RuFe3Zn4 [P4/mmm] by PBEsol → theoretical density 8.884 g/cm³, mean distance to the closest neighbouring atom 2.526 Å, length of lattice vector a 3.040 Å, lattice parameter c 10.72 Å, average distance from the Zn site to its 14 nearest neighbors 2.699 Å